Formula & System & Functional & Remark & Result \\
\hline
transition state of the gas-phase reaction Mo(MeCp)(CO)2(NO) + Si(OH)4 → Mo(OSi(OH)3)(CO)2(NO) + MeCpH & singlet path; second reactant: a molecular model of a silanol, in a model with no Si-H; surface modeled: silica; MeCpH: 1-methylcyclopentadiene & ωB97X-D3(BJ) & another of the model's groups binds in the highest saddle, which may lie too low & magnitude of the imaginary frequency 1424 cm-1; Mo-O distance (additional bond between the two reactants) 2.33 Å; Mo-O Mayer bond order (additional bond between the two reactants) 0.29; total Hirshfeld charge on the first reactant's atoms 0.05 e \\
TS for the abstraction NbCl₅ + CH₃ → NbCl₄ + CH₃Cl in the gas phase & on the S = 1/2 spin surface & ωB97X-D3(BJ) & - & magnitude of the imaginary frequency 493 cm-1; Nb-C distance (additional bond between the two reactants) 4.05 Å; Nb-C Mayer bond order (additional bond between the two reactants) 0.16; total Hirshfeld charge on the first reactant's atoms -0.08 e; net spin population on the first reactant's atoms 0.31 \\
the transition state of the gas-phase silylation RhCl(PF3)2 + SiH4 → Rh(SiH3)(PF3)2 + HCl & singlet path & ωB97X-D3(BJ) & - & magnitude of the imaginary frequency 492 cm-1; Rh-H distance (additional bond between the two reactants) 1.79 Å; Rh-H Mayer bond order (additional bond between the two reactants) 0.22; P-Si distance (additional bond between the two reactants) 2.98 Å; P-Si Mayer bond order (additional bond between the two reactants) 0.18; total Hirshfeld charge on the first reactant's atoms 0.02 e \\
first-order saddle point on the gas-phase protolysis pathway from NbCl₅ + N₂H₄ to Nb(NH₂NH)Cl₄ + HCl & step 2 of the 2-step path with 2S+1 = 1 & ωB97X-D3(BJ) & - & magnitude of the imaginary frequency 192 cm-1; Cl-H distance (additional bond between the two reactants) 2.21 Å; Cl-H Mayer bond order (additional bond between the two reactants) 0.17; total Hirshfeld charge on the first reactant's atoms -0.31 e \\
TS for the abstraction In(CH₃)₃ + CH₃ → In(CH₂)(CH₃)₂ + CH₄ in the gas phase & on the S = 1/2 spin surface & ωB97X-D3(BJ) & - & magnitude of the imaginary frequency 1758 cm-1; total Hirshfeld charge on the first reactant's atoms 0.01 e; net spin population on the first reactant's atoms 0.48 \\
first-order saddle point on the gas-phase protolysis pathway from RhCl(CO)₂ + HCOOH to Rh(HCOO)(CO)₂ + HCl & singlet pathway & ωB97X-D3(BJ) & - & magnitude of the imaginary frequency 120 cm-1; total Hirshfeld charge on the first reactant's atoms 0.19 e \\
transition state of the gas-phase oxidative addition WCp2 + NH3 → WH(NH2)Cp2 & on the S = 1 surface & ωB97X-D3(BJ) & - & magnitude of the imaginary frequency 1404 cm-1; total Hirshfeld charge on the first reactant's atoms -0.01 e; net spin population on the first reactant's atoms 1.69 \\
transition state for the protolysis reaction TaCl₅ + (CH₃)₃CNH₂ → Ta((CH₃)₃CNH)Cl₄ + HCl in the gas phase & singlet pathway & ωB97X-D3(BJ) & - & magnitude of the imaginary frequency 328 cm-1; total Hirshfeld charge on the first reactant's atoms -0.05 e \\